Calculations on the reaction Si-H* + B2H6 → Si-B2H5* + H2 (ligand exchange on a hydrogen-ended surface) on H-saturated Si(100)-(2×1) dimer surface, one H per dimer atom (cell cross-section 1.18 nm² parallel to the surface) with transition-state theory on ωB97M-V//r2SCAN+rVV10 (remark: not checked against measurements; other bonds change too) yield a log10 of the rate constant of crossing the barrier in s⁻¹ (from the adsorbed state, 300 °C) of -0.3 and a log10 of the rate constant of crossing the barrier in s⁻¹ (from the adsorbed state, 400 °C) of 1.6.